crystal & symmetry & case & method & result \\
\hline
Zn$_{3}$Al$_{24}$O$_{40}$ & Cm & - & hybrid DFT (HSE06) & average volume per atom 9.4 Å^3/atom \\
Nb$_{3}$S$_{2}$ & I4/mmm & start: r²SCAN & G0W0@r2SCAN & quasiparticle residue Z$_{F}$ at the Fermi surface in G₀W₀ starting from r2SCAN 0.72; G0W0 band narrowing at the Fermi level (r2SCAN starting point) 5 %; r2SCAN+G0W0 occupied QP bandwidth 7.67 eV \\
L12 MnNi$_{3}$ & - & j: 1.2, double counting: fixed, bands: r2scan, kelvin: 600 & r2SCAN+DMFT at 600 K with J = 1.2 eV and a fixed double counting, paramagnetic, with an assumed rate for phonons & DMFT resistivity in the paramagnetic state at 600 K 62 μΩ·cm; paramagnetic DMFT Seebeck coefficient at 600 K 12.2 uV/K \\
BaSi$_{4}$O$_{9}$ & P-6c2 & (11-22)-oriented surface & DFT (r2SCAN) & valence band maximum below the vacuum level 6.69 eV \\